Simulation summary

| crystal | case | functional | remark | result |
|---|---|---|---|---|
| methyl-terminated OSG (SiCOH) with Me/Si ≈ 0.67 (Si$_{27}$C$_{18}$O$_{45}$H$_{54}$ cell) | one HF molecule, at rest in the lowest-energy site of one cell, centered 2.37 Å from the nearest atom of the pristine glass, shortest contact H–O 1.61 Å | r2SCAN+rVV10 | the glass is a bond-switching model | Bader charge q$_{mol}$ of the molecule -0.05 e; intramolecular bond length 0.961 angstrom; max. atomic displ. (host atoms) 0.59 angstrom; strain energy E$_{strain}$ of the host glass 0.06 eV |
| amorphous C$_{96}$H$_{54}$ (a-C:H, [H] = 36 at.%) | one HCl molecule, at one cell's bottleneck, in a ring of 25 C atoms, centred 1.47 Å from the nearest atom of the undisturbed glass, closest contact H to H 1.94 Å, at the transition state | r2SCAN+rVV10 | the glass is a bond-switching model; for the intact gas, which may also react with the glass | Bader charge q$_{mol}$ of the molecule -0.01 e; intramolecular bond length 1.285 angstrom; max. atomic displ. (host atoms) 0.93 angstrom; strain energy E$_{strain}$ of the host glass 1.10 eV |
| organosilicate glass (SiCOH) with CH2 as a quarter of its bridges (modelled as Si32C16O48H32) | one H2O molecule, at one cell's lowest site, centred 2.52 Å from the nearest atom of the undisturbed glass, closest contact H to O 2.09 Å, at rest | r2SCAN+rVV10 | the glass is a bond-switching model | Bader charge q$_{mol}$ of the molecule -0.01 e; length of the molecule's longest bond 0.970 angstrom; max. atomic displ. (host atoms) 0.08 angstrom; strain energy E$_{strain}$ of the host glass 0.03 eV |
| SiO$_{2}$ (amorphous) | one HF molecule, at rest in the lowest-energy site of one cell, centered 2.49 Å from the nearest atom of the pristine glass, shortest contact H–O 1.60 Å | r2SCAN+rVV10 | a learned potential made the glass | Bader charge q$_{mol}$ of the molecule -0.04 e; intramolecular bond length 0.958 angstrom; max. atomic displ. (host atoms) 0.12 angstrom; strain energy E$_{strain}$ of the host glass 0.10 eV |
| hydrogenated amorphous silicon nitride (a-SiN:H, 20 at.% H, Si$_{44}$N$_{62}$H$_{26}$ supercell) | one NO molecule, at rest in the lowest-energy site of one cell, centered 2.2 Å from the nearest atom of the pristine glass, shortest contact N–H 2.25 Å | r2SCAN+rVV10 | the glass is a bond-switching model; the search can miss sites where the gas takes an electron or reacts | Bader charge q$_{mol}$ of the molecule -0.10 e; fraction of the free-molecule spin retained on the molecule 0.97; intramolecular bond length 1.171 angstrom; max. atomic displ. (host atoms) 0.19 angstrom; strain energy E$_{strain}$ of the host glass 0.05 eV |
| amorphous Si-O-C network in which 9% of the atoms are C and none are H (model stoichiometry Si$_{42}$C$_{10}$O$_{64}$) | one CO molecule, at rest in the lowest-energy site of one cell, centered 3.19 Å from the nearest atom of the pristine glass, shortest contact C–O 3.03 Å | r2SCAN+rVV10 | the glass is a bond-switching model; for the intact gas, which may also react with the glass | Bader charge q$_{mol}$ of the molecule 0.00 e; intramolecular bond length 1.135 angstrom; max. atomic displ. (host atoms) 0.02 angstrom; strain energy E$_{strain}$ of the host glass 0.00 eV |
| Si$_{28}$B$_{6}$P$_{4}$O$_{75}$ model of BPSG with three B and two P for every 14 Si | one HCl molecule, at the saddle point of the bottleneck found in one amorphous cell, encircled by 7 Si, 2 B and 9 O atoms, centered 2.1 Å from the closest unperturbed network atom, H and O making the closest contact at 1.95 Å | r2SCAN+rVV10 | the glass is a bond-switching model; for the intact gas, which may also react with the glass; the top is approximate, as no saddle converged | Bader charge q$_{mol}$ of the molecule 0.01 e; intramolecular bond length 1.290 angstrom; max. atomic displ. (host atoms) 0.88 angstrom; strain energy E$_{strain}$ of the host glass 0.49 eV |
| hydrogenated a-SiCN containing 21 atom % H (Si$_{46}$N$_{32}$C$_{26}$H$_{28}$ supercell) | one H2 molecule, transition state at the bottleneck of one cell, ring of 11 Si, 5 C and 6 N atoms, centered 1.87 Å from the nearest atom of the unperturbed glass, shortest contact H–H 1.88 Å | r2SCAN+rVV10 | the glass is a bond-switching model; for the intact gas, which may also react with the glass | Bader charge q$_{mol}$ of the molecule -0.02 e; intramolecular bond length 0.744 angstrom; max. atomic displ. (host atoms) 0.13 angstrom; strain energy E$_{strain}$ of the host glass 0.05 eV |
| amorphous SiO$_{2}$ containing one OH for every six silicon atoms (simulated as Si$_{36}$O$_{75}$H$_{6}$) | one CO2 molecule, at rest in the lowest-energy site of one cell, centered 2.77 Å from the nearest atom of the pristine glass, shortest contact O–H 2.69 Å | r2SCAN+rVV10 | the glass is a bond-switching model | Bader charge q$_{mol}$ of the molecule -0.03 e; length of the molecule's longest bond 1.170 angstrom; max. atomic displ. (host atoms) 0.13 angstrom; strain energy E$_{strain}$ of the host glass 0.04 eV |
| low-k organosilicate glass (SiCOH) with a 1:3 CH3:Si ratio (Si$_{30}$C$_{10}$O$_{55}$H$_{30}$ supercell) | one H2 molecule, at rest in the deepest energy well of a single cell, centered 2.37 Å from the closest atom of the undisturbed matrix, with a closest H–H contact of 2.55 Å | r2SCAN+rVV10 | the glass is a bond-switching model | Bader charge q$_{mol}$ of the molecule 0.00 e; intramolecular bond length 0.746 angstrom; max. atomic displ. (host atoms) 0.17 angstrom; strain energy E$_{strain}$ of the host glass 0.01 eV |
| Si$_{4}$O$_{5}$N$_{2}$ (amorphous) | one H2O molecule, at the saddle point of the bottleneck found in one amorphous cell, encircled by 6 Si, 1 N and 5 O atoms, centered 1.91 Å from the closest unperturbed network atom, H and O making the closest contact at 1.88 Å | r2SCAN+rVV10 | a learned potential made the glass; for the intact gas, which may also react with the glass | Bader charge q$_{mol}$ of the molecule 0.00 e; length of the molecule's longest bond 0.970 angstrom; max. atomic displ. (host atoms) 0.50 angstrom; strain energy E$_{strain}$ of the host glass 0.78 eV |
| hydrogenated amorphous SiC with 42 atomic percent hydrogen (simulated as Si$_{40}$C$_{44}$H$_{60}$) | one CO2 molecule, at rest in the lowest-energy site of one cell, centered 2.49 Å from the nearest atom of the pristine glass, shortest contact O–H 2.32 Å | r2SCAN+rVV10 | the glass is a bond-switching model; for the intact gas, which may also react with the glass | Bader charge q$_{mol}$ of the molecule -0.05 e; length of the molecule's longest bond 1.169 angstrom; max. atomic displ. (host atoms) 0.41 angstrom; strain energy E$_{strain}$ of the host glass 0.04 eV |
| phosphosilicate glass (PSG) with P:Si = 1:8 (Si$_{32}$P$_{4}$O$_{74}$ model) | one triplet O2 molecule, at rest in the deepest energy well of a single cell, centered 3.27 Å from the closest atom of the undisturbed matrix, with a closest O–O contact of 3.20 Å | r2SCAN+rVV10 | the glass is a bond-switching model; the search can miss sites where the gas takes an electron or reacts | Bader charge q$_{mol}$ of the molecule -0.01 e; fraction of the free-molecule spin retained on the molecule 1; intramolecular bond length 1.225 angstrom; max. atomic displ. (host atoms) 0.01 angstrom; strain energy E$_{strain}$ of the host glass 0.00 eV |
| hydrogenated amorphous silicon carbonitride (SiCN:H) with 39% H (modelled as Si36N22C28H54) | one triplet O2 molecule, at one cell's lowest site, centred 2.31 Å from the nearest atom of the undisturbed glass, closest contact O to H 2.39 Å, at rest | r2SCAN+rVV10 | the glass is a bond-switching model; the search can miss sites where the gas takes an electron or reacts | Bader charge q$_{mol}$ of the molecule -0.05 e; fraction of the free-molecule spin retained on the molecule 0.98; intramolecular bond length 1.226 angstrom; max. atomic displ. (host atoms) 0.30 angstrom; strain energy E$_{strain}$ of the host glass 0.02 eV |
| amorphous SiBCN with 8 at.% H (Si$_{28}$B$_{24}$N$_{54}$C$_{8}$H$_{10}$ model) | one HF molecule, transition state at a single cell's bottleneck: centre to nearest atom of the empty glass 2.05 Å, shortest guest–glass separation H···N 2.08 Å | r2SCAN+rVV10 | the glass is a bond-switching model; for the intact gas, which may also react with the glass; the gas reacts beyond the saddle | Bader charge q$_{mol}$ of the molecule -0.06 e; intramolecular bond length 0.951 angstrom; max. atomic displ. (host atoms) 0.34 angstrom; strain energy E$_{strain}$ of the host glass 0.21 eV |
| amorphous SiOCN with 11 at.% H (Si$_{40}$O$_{40}$N$_{18}$C$_{10}$H$_{14}$ model) | one triplet O2 molecule, at one cell's bottleneck, in a ring of 7 Si, 2 N and 5 O atoms, centred 1.73 Å from the nearest atom of the undisturbed glass, closest contact O to O 2.37 Å, at the transition state | r2SCAN+rVV10 | the glass is a bond-switching model; the search can miss sites where the gas takes an electron or reacts | Bader charge q$_{mol}$ of the molecule -0.05 e; fraction of the free-molecule spin retained on the molecule 0.97; intramolecular bond length 1.226 angstrom; max. atomic displ. (host atoms) 1.41 angstrom; strain energy E$_{strain}$ of the host glass 0.76 eV |
| Y$_{2}$O$_{3}$ (amorphous) | one H2O molecule, at rest in the lowest-energy site of one cell, centered 2.41 Å from the nearest atom of the pristine glass, shortest contact H–O 1.55 Å | r2SCAN+rVV10 | a learned potential made the glass; for the intact gas, which may also react with the glass | Bader charge q$_{mol}$ of the molecule -0.08 e; length of the molecule's longest bond 1.023 angstrom; max. atomic displ. (host atoms) 0.24 angstrom; strain energy E$_{strain}$ of the host glass 0.37 eV |
| methylated silica glass (SiCOH) with equal numbers of methyl groups and Si atoms (simulation cell Si$_{22}$C$_{22}$O$_{33}$H$_{66}$) | one NH3 molecule, saddle-point configuration at the limiting constriction of one cell, centered 2.1 Å from the nearest atom of the unperturbed glass matrix, minimum contact distance 2.14 Å (H to H) | r2SCAN+rVV10 | the glass is a bond-switching model; the gas only turns or shifts at the saddle; one of the path's saddles is unconfirmed, so the barrier may be too low; a lower path may be missing | Bader charge q$_{mol}$ of the molecule 0.02 e; length of the molecule's longest bond 1.019 angstrom; max. atomic displ. (host atoms) 1.80 angstrom; strain energy E$_{strain}$ of the host glass 0.28 eV |
| Al$_{2}$O$_{3}$ (amorphous) | one H2 molecule, at rest in the lowest-energy site of one cell, centered 2.5 Å from the nearest atom of the pristine glass, shortest contact H–O 2.28 Å | r2SCAN+rVV10 | a learned potential made the glass | Bader charge q$_{mol}$ of the molecule -0.02 e; intramolecular bond length 0.744 angstrom; max. atomic displ. (host atoms) 0.07 angstrom; strain energy E$_{strain}$ of the host glass 0.03 eV |
| non-crystalline SiOₓ of composition x = 1.75 (Si$_{40}$O$_{70}$ cell) | one H2O molecule, saddle point at a single cell's diffusion bottleneck, in an Si11O9 ring, centered 2.03 Å from the closest atom of the guest-free glass, closest contact d(H–O) = 1.68 Å | r2SCAN+rVV10 | the glass is a bond-switching model | Bader charge q$_{mol}$ of the molecule -0.02 e; length of the molecule's longest bond 0.967 angstrom; max. atomic displ. (host atoms) 0.61 angstrom; strain energy E$_{strain}$ of the host glass 0.54 eV |
| Si$_{2}$N$_{2}$O (amorphous) | one H2 molecule, at the saddle point of the bottleneck found in one amorphous cell, encircled by 5 Si, 3 N and 2 O atoms, centered 1.5 Å from the closest unperturbed network atom, H and O making the closest contact at 1.89 Å | r2SCAN+rVV10 | a learned potential made the glass | Bader charge q$_{mol}$ of the molecule -0.03 e; intramolecular bond length 0.741 angstrom; max. atomic displ. (host atoms) 0.56 angstrom; strain energy E$_{strain}$ of the host glass 0.60 eV |
| fluorosilicate glass (SiOF) with 7% F (modelled as Si36F8O68) | one Cl2 molecule, at one cell's lowest site, centred 3.38 Å from the nearest atom of the undisturbed glass, closest contact Cl to F 2.82 Å, at rest | r2SCAN+rVV10 | the glass is a bond-switching model | Bader charge q$_{mol}$ of the molecule 0.01 e; intramolecular bond length 1.985 angstrom; max. atomic displ. (host atoms) 0.09 angstrom; strain energy E$_{strain}$ of the host glass 0.01 eV |